Computed values

LDA predicts that NiAl2S4 (space group C2/m) (remark: not the ground state; doubtful) has a mean density of states in a window of roughly ±0.2 eV centred on EF of 0.446 states/eV per atom.

OFR2 predicts that Ba2SrScO6 (space group Fm-3m) (4 GPa) has a mean density of states in a window of roughly ±0.2 eV centred on EF of 1.450 states/eV per atom.

PBEsol gives Nb8Al (space group I4/mmm) (lattice parameters set to Nb8In values) a mean density of states in a window of roughly ±0.2 eV centred on EF of 1.069 states/eV per atom, a GH of 29.62 GPa, a Hill Young's modulus EH of 83.45 GPa, a second-order elastic constant C11 of 183.6 GPa, a second-order elastic constant C12 of 152.8 GPa and a second-order elastic constant C13 of 119.9 GPa.

vdW-DF-cx predicts that NaAlSi (space group P4/nmm) has a mean density of states in a window of roughly ±0.2 eV centred on EF of 0.140 states/eV per atom.

PBEsol gives VNi7Ge2 (space group I4/mmm) (2 GPa) a mean density of states in a window of roughly ±0.2 eV centred on EF of 0.438 states/eV per atom.

HSE06 gives AgAuNiSb (space group P3m1) a mean density of states in a window of roughly ±0.2 eV centred on EF of 0.334 states/eV per atom and an average electron speed at the Fermi level of 7.357 10⁵ m/s.

r2SCAN predicts that Ag3Ga (space group Pm-3m) has a mean density of states in a window of roughly ±0.2 eV centred on EF of 0.310 states/eV per atom, an average electron speed at the Fermi level of 11.59 10⁵ m/s, a GH of 22.50 GPa, a Hill Young's modulus EH of 62.68 GPa, a second-order elastic constant C11 of 109.7 GPa and a second-order elastic constant C12 of 91.59 GPa.

r2SCAN+D3(BJ)-ATM gives Nb8Ag (space group I4/mmm) a mean density of states in a window of roughly ±0.2 eV centred on EF of 0.935 states/eV per atom.

HSE06+D3(BJ) predicts that PdHBr6 (space group C2/m) has a mean density of states in a window of roughly ±0.2 eV centred on EF of 0.360 states/eV per atom.

HSE06 gives In3GaP4 (space group R-3m) (6 GPa) (remark: doubtful) a mean density of states in a window of roughly ±0.2 eV centred on EF of 0.339 states/eV per atom.

mBEEF gives Hf5RhRu4 (space group P4/mmm) (-1% (001) biaxial strain) (remark: doubtful) a mean density of states in a window of roughly ±0.2 eV centred on EF of 0.360 states/eV per atom.

LAK gives HfMnPtRh (space group F-43m) a mean density of states in a window of roughly ±0.2 eV centred on EF of 0.614 states/eV per atom, an average electron speed at the Fermi level of 5.117 10⁵ m/s, a spin polarization near EF of -17.94 % and a maximum atom-resolved spin moment of 4.173 μ_B.